Calculated properties

Within r2SCAN, wurtzite BeTe (remark: signs depend on the cell's orientation) is found to have an electronic contribution to the electro-optic coefficient r33 of -1.27 pm/V, an electronic contribution to the electro-optic coefficient r13 of 0.22 pm/V and an electronic contribution to the electro-optic coefficient r51 of 0.22 pm/V.